Compound; Space group; Functional; Calculated band gap [eV]
cubic BaPbHf2O6; Fm-3m; DD-PBE0; 4.69